Simulation summary

| formula | system | functional | remark | result |
|---|---|---|---|---|
| Si0.5Ge0.5(100) terminated with OH on the Si atom and H on the Ge atom of every dimer, on alternate sides of the row | reaction Ge-H* + Ru(tmm)(CO)3 → Ge-Ru(CO)3(tmm·H)* (Ru(tmm)(CO)3 = tricarbonyl(trimethylenemethane)ruthenium) at a full inhibitor layer of (dimethylamino)trimethylsilane (bound by SiMe3(NMe2) + H* → SiC3H9* + C2H7N; 3.3 per nm²), less one molecule per cell,, cell footprint 1.22 nm², gas pressure set to 10 Pa | transition-state theory on r2SCAN+rVV10 | not checked against measurements; from a constrained structure, not a true saddle; one random arrangement of the alloy; with estimated vibrations | log10 of the pre-exponential factor for the reaction from the adsorbed state in s⁻¹ at 250 °C 12.8; log10[k(250 °C)/s⁻¹] for the adsorbed precursor state reacting 0.3 |
| amorphous HfO2 with 6.7 OH/nm² | reaction [C4H9S]* + Y(MeCp)3 → MeCp* + [C4H9S]Y(MeCp)2 (Y(MeCp)3 = tris(methylcyclopentadienyl)yttrium) at a full inhibitor layer of butanethiol (bound by BuSH + OH* → C4H9S* + H2O; 3.3 per nm²), less one molecule per cell,, surface cell area 1.19 nm² | rev-vdW-DF2//r2SCAN+rVV10 | not checked against measurements; from a constrained structure, not a true saddle; one patch of a glass that a learned potential made; the constraint may raise the top; the products lie above the transition state | ΔETS (vs. separated reactants) 1.12 eV |
| amorphous SiO2 with 4.1 OH/nm² | reaction O-[C10H23Si]* + HfCp(NMe2)3 → O-Hf(C5H5)(NMe2)2* + [C10H23Si]NMe2 (HfCp(NMe2)3 = (cyclopentadienyl)tris(dimethylamido)hafnium) at a full inhibitor layer of (dimethylamino)dimethyl(octyl)silane (bound by SiMe2(nOct)(NMe2) + H* → SiC10H23* + C2H7N; 2.8 per nm²), less one molecule per cell,, cell footprint 1.45 nm², gas pressure set to 10 Pa | transition-state theory on optB88-vdW//r2SCAN+rVV10 | not checked against measurements; one patch of a glass that a learned potential made; the reference layer relaxed to a lower form; the slab has a lower form; with estimated vibrations | log10 of the net rate per site in s⁻¹ at 150 °C, ignoring competing reactions -27.7; log10 of the net rate per site in s⁻¹ at 250 °C, ignoring competing reactions -23.5; log10 of the net rate per site in s⁻¹ at 350 °C, ignoring competing reactions -20.7 |
| 0.50 ML O/W(110) in the (2×1) phase (3-fold hollow sites) | reaction MoO2Cl2 → MoO2Cl* + Cl* at a full inhibitor layer of (dimethylamino)trimethylsilane (bound by SiMe3(NMe2) → SiC3H9* + C2H6N*; 1.2 per nm²), less one molecule per cell,, surface cell area 1.70 nm² | r2SCAN+rVV10 | not checked against measurements; from a constrained structure, not a true saddle | ΔETS (vs. separated reactants) -2.44 eV; shift of the transition-state energy by the inhibitor, inhibited less uninhibited surface, each at its best site -0.18 eV |
| bare Co(0001) | reaction Ru(PhEt)(Et-chd) → Ru(PhEt)* + Et-chd* (Ru(PhEt)(Et-chd) = (1-ethyl-1,4-cyclohexadiene)(ethylbenzene)ruthenium), 1.47 nm² cell | optB88-vdW//r2SCAN+rVV10 | r2SCAN+rVV10 missed its lab check on barriers; from a constrained structure, not a true saddle; the adsorbed molecule has a nearly broken bond | activation energy from the adsorbed state 0.86 eV |
| amorphous MoO3 with 4.1 OH per nm² (a model of molybdenum's native oxide) | reaction Ru(tmm)(CO)3 → Ru(tmm)(CO)2* + CO (Ru(tmm)(CO)3 = tricarbonyl(trimethylenemethane)ruthenium) at a full inhibitor layer of bis(dimethylamino)dimethylsilane (bound by SiMe2(NMe2)2 + H* → SiC4H12N* + C2H7N; 2.0 per nm²), less one molecule per cell,, 1.46 nm² cell | r2SCAN+rVV10 | not checked against measurements; one patch of a glass that a learned potential made | ΔE_rxn (separated reactants → adsorbed products) 0.52 eV; overall energy change of reaction from isolated reactants to isolated products 0.73 eV |
| bare Ru(0001) | tricarbonyl(trimethylenemethane)ruthenium adsorbed on a full inhibitor layer of acetone (bound by acetone → C3H5O* + ½ H2; 4.4 per nm²), less one molecule per cell,, 1.57 nm² cell, gas at 10 Pa | transition-state theory on optB88-vdW//r2SCAN+rVV10 | not checked against measurements; it binds more strongly between the inhibitors; with estimated vibrations | base-10 logarithm of the equilibrium fractional coverage of the intact adsorbate at 250 °C, without reactions -5.3 |
| clean TiN (100) facet | reaction [C4H9S]* + Mo(MeCp)(CO)2(NO) → [C4H9S]Mo(MeCp)(CO)(NO)* + CO (Mo(MeCp)(CO)2(NO) = dicarbonyl(methylcyclopentadienyl)(nitrosyl)molybdenum) at a full inhibitor layer of butanethiol (bound by BuSH → C4H9S* + ½ H2; 5.6 per nm²), surface cell area 1.78 nm² | r2SCAN+rVV10 | not checked against measurements; from a constrained structure, not a true saddle; the reference layer relaxed to a lower form | activation energy from the adsorbed state 4.23 eV |
| bare copper(110) | reaction MoO2Cl2 → MoO2Cl* + Cl* at a full inhibitor layer of butanethiol (bound by BuSH → C4H9S* + ½ H2; 5.6 per nm²), surface cell area 1.08 nm² | optB88-vdW//r2SCAN+rVV10 | not checked against measurements; the inhibitors move aside, over an unknown barrier; the top may be a constrained point on the way into the layer | ΔETS (vs. separated reactants) 1.67 eV |
| hydroxylated monoclinic ZrO2(-111), with 4.5 bridging OH per nm², carrying the product of Ru(acac)2(CO)2 → Ru(acac)(CO)2* + acac* | H2 adsorbed, surface cell area 1.33 nm² | rev-vdW-DF2//r2SCAN+rVV10 | not checked against measurements; the precursor's own reaction is doubtful | energy change on adsorption of the intact molecule (negative if bound) -0.09 eV |
| bare platinum(111) | reaction Ru(acac)3 → Ru(acac)2* + acac* (Ru(acac)3 = tris(acetylacetonato)ruthenium), cell footprint 1.67 nm², gas pressure set to 10 Pa | transition-state theory on rev-vdW-DF2//r2SCAN+rVV10 | this method missed its lab check on sticking probabilities; a higher saddle may lie on the way; a structure isn't fully relaxed; its electronic state is in doubt; the saddle may be that of another motion | log kb (base 10, backward reaction, s⁻¹) at 250 °C 5.3 |
| distorted bare cubic TaN(100) surface | pentakis(dimethylamido)tantalum adsorbed on a full inhibitor layer of aniline (bound by aniline → C6H6N* + ½ H2; 3.9 per nm²), surface cell area 1.54 nm² | r2SCAN+rVV10 | not checked against measurements; its electronic state is in doubt; the ideal slab's distortion is peculiar to this cell | energy change on adsorption of the intact molecule (negative if bound) -0.72 eV |
| hydroxylated (0001) face of hexagonal La2O3 at an areal OH density of 10.0 nm⁻² | reaction O-H* + HfCl4 → O-HfCl3* + HCl at a full inhibitor layer of butanethiol (bound by BuSH + OH* → C4H9S* + H2O; 5.8 per nm²), surface cell area 1.20 nm² | HSE06-D3(BJ)//r2SCAN+rVV10 | not checked against measurements; a higher saddle may lie on the way; from a constrained structure, not a true saddle; other bonds change too; the slab has a lower form; the surface has many forms, and lower ones may exist | ΔETS (vs. separated reactants) 1.45 eV; activation energy from the adsorbed state 1.87 eV; shift of the transition-state energy by the inhibitor, inhibited less uninhibited surface, each at its best site 4.19 eV |
| amorphous Al2O3 with 7.2 OH/nm² | reaction O-[C4H12NSi]* + WCl5 → O-WCl4* + [C4H12NSi]Cl at a full inhibitor layer of bis(dimethylamino)dimethylsilane (bound by SiMe2(NMe2)2 + H* → SiC4H12N* + C2H7N; 1.8 per nm²), cell footprint 1.11 nm², gas pressure set to 10 Pa | transition-state theory on rev-vdW-DF2//r2SCAN+rVV10 | not checked against measurements; from a constrained structure, not a true saddle; one patch of a glass that a learned potential made; the slab has a lower form; the true top may be higher; with estimated vibrations | log10 of the net rate per site in s⁻¹ at 250 °C, ignoring competing reactions 1.3; log10 of the net rate per site in s⁻¹ at 400 °C, ignoring competing reactions 0.6; log10 of the net rate per site in s⁻¹ at 550 °C, ignoring competing reactions 0.2 |
| hydroxylated wurtzite ZnO(0001), with 5.6 bridging OH per nm² | reaction O-[C3H9Si]* + HfCl4 → O-HfCl3* + [C3H9Si]Cl at a full inhibitor layer of (dimethylamino)trimethylsilane (bound by SiMe3(NMe2) + H* → SiC3H9* + C2H7N; 2.8 per nm²), less one molecule per cell,, 1.44 nm² cell | ωB97M-V//r2SCAN+rVV10 | not checked against measurements; an unconfirmed saddle; the polar slab has an unscreened field | ΔETS (vs. separated reactants) -1.33 eV; activation energy from the adsorbed state 2.43 eV |
| amorphous Ta2O5 with 4.7 OH/nm² | reaction O-H* + Ru(EtCp)(NC4H4) → O-Ru(NC4H4)* + EtCpH (Ru(EtCp)(NC4H4) = (ethylcyclopentadienyl)(pyrrolyl)ruthenium), cell footprint 1.27 nm², gas pressure set to 10 Pa | transition-state theory on HSE06-D3(BJ)//r2SCAN+rVV10 | r2SCAN+rVV10 missed its lab check on sticking probabilities; one patch of a glass that a learned potential made; the slab has a lower form | log10 of the net rate per site in s⁻¹ at 150 °C, ignoring competing reactions -20.3; log10 of the net rate per site in s⁻¹ at 250 °C, ignoring competing reactions -13.0; log10 of the net rate per site in s⁻¹ at 350 °C, ignoring competing reactions -8.1; log10 of the net rate per site in s⁻¹ at 450 °C, ignoring competing reactions -5.1 |